1. InGaZnO4 with an amorphous structure, O atom (bonded to 1 In, 1 Ga and 2 Zn; to 1 In, 1 Ga and 1 Zn without the defect; 2.60 Å from the defect) at interstitial H (charge -1; as a hydroxyl; nearest metals Ga at 2.4 Å, In at 2.5 Å, In at 2.7 Å, In at 2.9 Å and In at 3.1 Å): HSE06 on r²SCAN geometries (remark: such values missed their lab check; a learned potential made the glass; metals trap two of the electrons, and in HSE06 such forms are almost never as stable as charge +1; includes a lasting rearrangement of the glass) quadrupole coupling C_Q of ¹⁷O 4.07 MHz
2. amorphous In-Ga-Zn oxide (In:Ga:Zn = 3:2:1), O atom (bonded to 2 In and 2 Ga at 1.90 to 2.41 Å), defect-free, quenched sample 1: r²SCAN (remark: such values missed their lab check; a learned potential made the glass) quadrupole coupling C_Q of ¹⁷O 3.61 MHz, field-gradient asymmetry η 0.89
3. In2O3 with an amorphous structure, O atom (bonded to 4 In; 3.58 Å from the defect) at interstitial H (charge +1; as a hydroxyl; nearest metals In at 2.9 Å, In at 2.9 Å, In at 2.9 Å, In at 3.1 Å and In at 3.1 Å): LAK on r²SCAN geometries (remark: such values missed their lab check; a learned potential made the glass) quadrupole coupling C_Q of ¹⁷O -1.78 MHz
4. a-InGaZnO (In:Ga:Zn = 2:2:1), O atom (bonded to 2 In and 1 Ga at 1.81 to 2.24 Å), non-defective cell, melt-quench realization 5: HSE06 on r²SCAN geometries (remark: such values missed their lab check; a learned potential made the glass) quadrupole coupling C_Q of ¹⁷O 5.10 MHz